{"compound": "C8H10P2", "space_group": "P21/c", "method": "HSE06+D3(BJ)", "remark": "doubtful", "electron effective mass [electron masses]": 1.73}
{"compound": "C18H16N2O4", "space_group": "P-1", "system": "at 3 GPa", "method": "r²SCAN+D3(BJ)", "calculated band gap [eV]": 2.54}
{"compound": "Cd3STe2", "space_group": "Imm2", "method": "DFT-PBEsol", "volume [Å³ per atom]": 30.8}
{"compound": "Ti2Co3Ni2Al3", "space_group": "P4mm", "system": "+3% uniaxial strain along [100]", "method": "DFT-r2SCAN", "magnetic moment [μB per atom]": 0.32}
{"compound": "Y2MnCu4As3", "space_group": "P-4m2", "method": "DFT-r2SCAN", "density of states within about 0.2 eV of the Fermi level [states/eV per atom]": 0.373, "spin polarisation near the Fermi level [%]": -36.23, "largest spin moment on one atom [μB]": 3.947}
{"compound": "Ti2Mn2Ni2GaAl", "space_group": "P-4m2", "method": "DFT (LDA)", "shear modulus (Hill average) [GPa]": 97.50, "Young's modulus (Hill average) [GPa]": 252.7, "elastic constant C11 [GPa]": 340.9, "elastic constant C12 [GPa]": 128.0, "elastic constant C13 [GPa]": 149.2, "elastic constant C33 [GPa]": 320.5}
{"compound": "Hf2WC2N", "space_group": "Imm2", "method": "DFT-PBEsol", "density of states within about 0.2 eV of the Fermi level [states/eV per atom]": 0.319}
{"compound": "BaCa3S4", "space_group": "P4/mmm", "system": "on the lattice of BaSr3S4", "method": "DFT-PBEsol", "mean distance to the nearest neighbour [Å]": 2.894, "mean distance from the Ca site to its 6 nearest neighbours [Å]": 3.017}
{"compound": "Mn2FeMoO6", "space_group": "R3", "method": "DFT-PBEsol", "remark": "doubtful: the run may have ended in a false, metastable or unconverged electronic or spin state", "volume [Å³ per atom]": 10.0}
{"compound": "copper germanide", "space_group": "Pm-3m", "method": "MVS", "density of states within about 0.2 eV of the Fermi level [states/eV per atom]": 0.289, "mean Fermi velocity [10⁵ m/s]": 10.47}
{"compound": "Hf3B2N", "space_group": "P-3m1", "system": "+2.4% uniaxial strain along [0001], other dimensions held", "method": "DFT-HSE06", "calculated band gap [eV]": 0.00}
{"compound": "PtPdSi", "space_group": "Amm2", "system": "-1.5% uniaxial strain along [100]", "method": "DFT-r2SCAN", "longest distance from Pt to its first shell of neighbours [Å]": 2.910, "mean transverse strain [%]": 0.592}
{"compound": "vacancy-ordered double perovskite Rb2PtCl6", "space_group": "Fm-3m", "system": "+0.5% biaxial strain in the (001) plane", "method": "DFT-r2SCAN", "remark": "doubtful", "hole mass (harmonic mean over directions) [m_e]": 2.780}
{"compound": "C6H2Ga2Cl2O4", "space_group": "P-1", "method": "DFT (LDA)", "volume [Å³ per atom]": 12.4}
{"compound": "Sn3SiC", "space_group": "Ima2", "method": "DFT-r2SCAN", "density of states within about 0.2 eV of the Fermi level [states/eV per atom]": 0.331}
{"compound": "WSnPtS6", "space_group": "P3m1", "system": "on the lattice of VSnPtS6", "method": "r²SCAN+rVV10", "mean distance to the nearest neighbour [Å]": 2.460, "mean distance from the W site to its 6 nearest neighbours [Å]": 2.465}